Q: What does r2SCAN+rVV10 give for a freestanding (011)-oriented Hf0.5Zr0.5O2 thin film 8 cation layers thick, cut from the ferroelectric orthorhombic Pca2_1 phase (polar axis c, Hf and Zr in alternate planes, at +1.5% biaxial strain, with 1 × (OH⁻ added on the positive face and H⁺ added on the negative face) per 39 Å² cell) (remark: the same calculation in HSE06 missed its lab check; sensitive to the arrangement of H; the k-mesh can miss a band edge)?
A: The ionization energy from the bulk VBM at the positive polar surface is 7.38 eV and the bulk-referenced ionization potential of the negatively polarized surface is 5.93 eV.

Q: What does r2SCAN+rVV10 give for a free-standing (011) slab of monoclinic (P21/c) ZrO2 with 8 cation layers (O-to-N exchange at 3:2, 1× per face per 38 Å² cell) (remark: the same calculation in HSE06 missed its lab check; the k-mesh can miss a band edge)?
A: The ionisation potential from the bulk valence band maximum averaged over the two faces is 5.83 eV.

Q: What does one-shot HSE06 on r2SCAN+rVV10 orbitals and geometries give for a free-standing (111) film of 5 cation layers cut from monoclinic (P21/c) HfO2 (at +1.5% biaxial strain, bare) (remark: not checked against measurements; the k-mesh can miss a band edge)?
A: The average ionization potential of the two surfaces is 7.84 eV, the χ (mean of both faces) is 2.10 eV and the theoretical bandgap energy (counting any surface states) is 5.74 eV.